Calculated properties

[HISS] an As dangling bond (backed by two Ga and one As) near the interface of Al2O3 on As-terminated GaAs(001), 1.6 Å into the GaAs from interface 2, the lower As-terminated (001) face of GaAs against Al2O3, total charge 0, reaction: As-H + H′2 → As-H′ + HH′ (remark: one path at one site in one model; an end point may not be fully relaxed; the path dips below its start; the path dips below its end; not checked against measurements): energy of the final state relative to the initial state = 0.00 eV
[HISS] regular Zr-O bond near the interface of amorphous-SiO2-supported orthorhombic Hf0.5Zr0.5O2(100), 0.6 Å into the orthorhombic Hf0.5Zr0.5O2 from interface 1, total charge 0, reaction: Zr-O + H2O → Zr-OH + H-O (remark: one path at one site in one model; not checked against measurements): energy of the final state relative to the initial state = -0.47 eV
[RPBE] regular As-As bond near the Al2O3/As-terminated In0.5Ga0.5As(001) interface, 1.2 Å into the In0.5Ga0.5As from interface 1, the upper As-terminated (001) face of In0.5Ga0.5As against Al2O3, total charge 0, reaction: among the atoms of As-As + HCl, a step that breaks As-As and As-H and forms As-As and As-H (remark: one path at one site in one model; not checked against measurements): energy of the final state relative to the initial state = -0.73 eV
[HSE06+D3(BJ)] near-interface Hf-O bond in amorphous HfO2 on 1L WS2, 2.2 Å into the amorphous HfO2 from interface 1, total charge 0, reaction: Hf-O + HF → Hf-F + H-O (remark: one path at one site in one model; the start was held apart, and is no minimum; not checked against measurements): energy of the final state relative to the initial state = -1.31 eV
[RPBE] a Ge dangling bond (backed by two Ge and one O) near the interface of GeO2 on Ge(001), 0.9 Å into the Ge from interface 1, total charge 0, reaction: among the atoms of Ge-Cl + H2O, a step that breaks Ge-Cl and O-H and forms Ge-O, Ge-Cl, Ge-O and O-H (remark: one path at one site in one model; may include a change elsewhere in the stack; not checked against measurements): energy of the final state relative to the initial state = -0.18 eV